First-principles data

compound	space group	system	method	remark	result
lithiotantite (Ta3LiO8)	-	-	r²SCAN	-	mean electronic relative permittivity 4.692; long-wavelength refractive index (mean over directions) 2.166
BaSr2Ti3O9	P-3m1	-	r²SCAN	-	theoretical widest gap near the Fermi level 2.227 eV; theoretical gap between filled and empty levels 2.227 eV
orthorhombic ZrSb	Cmcm, No. 63	-	PET-OMat-S (machine-learned potential)	-	formation energy -0.69 eV/atom
orthorhombic AgCs4I3	Cmmm, No. 65	Se_I defect (site 2 of 2), 1/12 substitution	r²SCAN	-	substitution energy 2.39 eV
monoclinic CuSbS3	C2/m, No. 12	-	r²SCAN	-	theoretical band gap 0.42 eV
rock-salt CrN	Fm-3m, No. 225	-	PBEsol+DMFT	not the ground state	largest lasting moment of a d shell in the paramagnet 2.642 μB; largest instantaneous moment of a d shell 2.897 μB
CrPO5	Cc	neutral O vacancy (site 1 of 5), 28-atom cell, from the pure elements	r²SCAN+rVV10	doubtful: it includes the strain energy of another functional's geometry	formation energy 3.11 eV
Mg2In3GaO8	R-3m	Pb substituting for In, 1 in 12	GGA-PBEsol	-	theoretical widest gap near the Fermi level 1.439 eV; theoretical gap between filled and empty levels 0.000 eV
monoclinic Bi3RhMn	C2/m, No. 12	Zn_Mn defect (10-fold site), 1/6 substitution	AM05	-	density of states within about 0.4 eV of the Fermi level 0.527 states/eV per atom; spin polarisation near the Fermi level -7.08 %; net spin moment of the cell 19.73 μB; largest spin moment on one atom 4.060 μB
CdI2-type CaI2	-	sheet, number of layers: 2	rVV10	-	mean electron effective mass 0.58 m_e
triclinic Hg3ZnBeTe5	P1, No. 1	-	HSE	-	density 7.059 g/cm³; mean distance to the nearest neighbour 2.607 Å; lattice constant a 6.292 Å; lattice constant b 7.655 Å; lattice constant c 7.711 Å; mean distance from Zn to its 4 nearest neighbours 2.671 Å
monoclinic GaIn2TeSe2	Cm, No. 8	sheet, 1L	HISS	-	theoretical band gap 2.50 eV
La3AuAg3	Imm2	-	GGA-PBEsol	-	bulk modulus 54 GPa
monoclinic Ti10B5CSi4	Pm, No. 6	-	PET-MAD-S 1.6 (machine-learned potential)	-	shear modulus (Hill average) 92.36 GPa; Young's modulus (Hill average) 230.0 GPa; highest zone-centre vibration of the computed cell 666.0 cm⁻¹; energy of mixing from Ti5C3Si2 and Ti5B3Si2 in the R-3m structure -6.351 meV/atom; Poisson's ratio (Hill average) 0.245; longitudinal speed of sound in a polycrystal 8.143 km/s
MnAu12Ag3	P4/mmm	-	OFR2	doubtful	density of states within about 0.4 eV of the Fermi level 0.341 states/eV per atom
Mg2Zn2Al	P4/mbm	(100) surface, 16.5 Å film	HSE	doubtful: it includes the strain energy of another functional's geometry	surface energy 0.99 J/m2
triclinic ordered Sn0.5Ge0.5Se0.125S0.125Te0.75	P-1, No. 2	-	AM05	doubtful: it includes the strain energy of another functional's geometry	energy of mixing from Sn2Ge2SeTe3 and Sn2Ge2STe3 in the C2/m structure 0.765 meV/atom
Sr2YAgSe4	P2/m	-	r²SCAN	-	volume 27.3 Å³/atom
tetragonal Al2AuPtLa	P4/nmm, No. 129	-	PET-OMAD-S (machine-learned potential)	-	elastic constant C44 34.22 GPa; Poisson's ratio (Hill average) 0.416; longitudinal speed of sound in a polycrystal 3.609 km/s; transverse speed of sound in a polycrystal 1.371 km/s; elastic Debye temperature 171.4 K
tetragonal In3AuPd12	P4/mmm, No. 123	-	rev-vdW-DF2	-	density of states within about 0.4 eV of the Fermi level 0.821 states/eV per atom
In2Ga2AsSb3	P3m1	(11-20) surface, 4.4 Å film	LDA	-	theoretical smallest direct gap 1.433 eV
Cs2KCdF6	C2/m	-	GGA-PBEsol	-	lattice constant a 11.33 Å; lattice constant b 6.523 Å; lattice constant c 6.574 Å
tetragonal ordered InP0.25As0.5Sb0.25	I-42m, No. 121	Sn_In defect, 1/16 substitution	HSE	-	theoretical widest gap near the Fermi level 0.228 eV; theoretical gap between filled and empty levels 0.000 eV
hexagonal GaHf3N2	P63/mmc, No. 194	-	GGA-PBEsol	-	bulk modulus 198 GPa
trigonal CuGe4	P3121, No. 152	-	r²SCAN	-	density of states within about 0.4 eV of the Fermi level 0.391 states/eV per atom
ZrPt6Sn	P4/mmm	W substituting for Zr, 1 in 4	vdW-DF3-opt1	-	density of states within about 0.4 eV of the Fermi level 0.461 states/eV per atom
trigonal Sn2Cu4Sc3	P31m, No. 157	V_Sc[0] defect, supercell size: 27 atoms	OFR2	-	density of states within about 0.4 eV of the Fermi level 0.601 states/eV per atom
rhombohedral Ca3Ba3As4P2	R32, No. 155	-	r²SCAN	-	formation energy -1.28 eV/atom
rhombohedral NbRb3Se3Te	R3m, No. 160	Nb_Te[0] defect, supercell size: 32 atoms	HSE	-	theoretical widest gap near the Fermi level 1.460 eV; theoretical gap between filled and empty levels 1.460 eV; net spin moment of the cell 5 μB; largest spin moment on one atom 2.771 μB
orthorhombic AgBaSi	Immm, No. 71	-	r²SCAN	-	lattice constant a 4.538 Å; lattice constant b 7.681 Å; lattice constant c 9.673 Å
tetragonal Zn2Rh2Ba (100) surface	I4/mmm, No. 139	9.0 Å thick film	HSE	-	theoretical band gap 0.00 eV
monoclinic Al4Cu2Co (100) surface	C2/m, No. 12	12.5 Å thick film	HISS	-	density of states within about 0.2 eV of the Fermi level 0.323 states/eV per atom